DFT results

GGA-PBEsol gives ordered SrHf$_{0.5}$Ti$_{0.5}$O$_{3}$ in C2/m an enthalpy of formation of -3.39 eV per atom.

In experiments on W (Im-3m), the shear modulus is 158 GPa, the Young's modulus is 400 GPa (wire), the C11 is 501 GPa (bcc, single crystal, 298 K) and the C12 is 204.53 GPa (bcc, single crystal, 300 K, adiabatic). LDA predicts that W in Im-3m has a DOS near E$_{F}$ (about ±0.2 eV) of 0.475 states/eV per atom, an average Fermi velocity of 8.424 10⁵ m/s, an arithmetic mean of the Voigt and Reuss shear moduli of 160.7 GPa, a Young's modulus (Voigt–Reuss–Hill average) of 416.0 GPa, a C$_{11}$ of 569.5 GPa and a C$_{12}$ of 220.6 GPa.